| compound | symmetry | functional | remark | result | measured |
|---|---|---|---|---|---|
| Co2GaB | Amm2 | r²SCAN | - | maximum atomic magnetic moment μ_max 0.90 μB; saturation magnetization 0.00 T; magnitude of the spin polarization at the Fermi level 0.00 % | - |
| CrZn3P4 | P21/c | r2SCAN+rVV10 | - | maximum atomic magnetic moment μ_max 2.45 μB; saturation magnetization 0.00 T; magnitude of the spin polarization at the Fermi level 0.00 %; energy gain of the FM state over the most stable alternative spin configuration -57 meV per magnetic atom | - |
| Sr2IrO5 | P21/c | HSE | - | maximum atomic magnetic moment μ_max 1.12 μB; saturation magnetization 0.00 T; energy gain of the FM state over the most stable alternative spin configuration -12 meV per magnetic atom | - |
| Ni3TiO5 | P21/c | r2SCAN+U | - | maximum atomic magnetic moment μ_max 1.68 μB; saturation magnetization 0.00 T; energy gain of the FM state over the most stable alternative spin configuration -41 meV per magnetic atom | - |
| monoclinic AgCuFeCrO4 | P2/c, monoclinic | r2SCAN+U | the magnetic order is undecided | maximum atomic magnetic moment μ_max 3.99 μB; saturation magnetization 0.25 T; energy gain of the FM state over the most stable alternative spin configuration -20 meV per magnetic atom | - |
| Heusler Co2MnSn | - | r²SCAN | - | maximum atomic magnetic moment μ_max 3.40 μB; saturation magnetization 1.15 T; magnitude of the spin polarization at the Fermi level 29 %; energy gain of the FM state over the most stable alternative spin configuration 103 meV per magnetic atom | ordered moment = 4 μB (L2_1, for Mn); Co2MnSn (Fm-3m): saturation magnetisation = 0.993 T (298 K, effective magnetisation, includes small anisotropy contribution; 100 nm film, ferromagnetic resonance) |
| hexagonal VCuSi (vanadium copper silicide) | P63/mmc, hexagonal | r²SCAN | - | maximum atomic magnetic moment μ_max 1.84 μB; saturation magnetization 0.00 T; magnitude of the spin polarization at the Fermi level 0.00 %; energy gain of the FM state over the most stable alternative spin configuration -85 meV per magnetic atom | - |
| tetragonal Sr3Y2Si3 (strontium yttrium silicide) | P4/mbm, tetragonal | r²SCAN | the magnetic order is undecided | maximum atomic magnetic moment μ_max 0.10 μB; saturation magnetization 0.05 T; magnitude of the spin polarization at the Fermi level 19 % | - |
| MnFeCo2 | P4/mmm | r²SCAN | - | maximum atomic magnetic moment μ_max 3.12 μB; saturation magnetization 2.30 T; magnitude of the spin polarization at the Fermi level 46 %; energy gain of the FM state over the most stable alternative spin configuration 191 meV per magnetic atom | - |
| Mg2CoWO6 | C2/m | r2SCAN+U | - | maximum atomic magnetic moment μ_max 2.61 μB; saturation magnetization 0.00 T; energy gain of the FM state over the most stable alternative spin configuration -13 meV per magnetic atom | - |
| MnZrSe3 | I41/amd | r2SCAN+rVV10 | - | maximum atomic magnetic moment μ_max 4.34 μB; saturation magnetization 0.00 T; energy gain of the FM state over the most stable alternative spin configuration -54 meV per magnetic atom | - |
| ThTc2O6 | Pnma | r²SCAN | - | maximum atomic magnetic moment μ_max 1.49 μB; saturation magnetization 0.00 T; energy gain of the FM state over the most stable alternative spin configuration -131 meV per magnetic atom | - |